Computed values

Q: What does GFN1-xTB (tight binding) give for Pb3MgSe4 in R-3m (remark: without LO-TO splitting)?
A: The maximum zone-center phonon frequency (no LO-TO splitting) is 210 cm⁻¹.

Q: What does PET-OMat-S (machine-learned potential) give for HfSn5N8 in R-3m (remark: without LO-TO splitting)?
A: The maximum zone-center phonon frequency (no LO-TO splitting) is 713 cm⁻¹.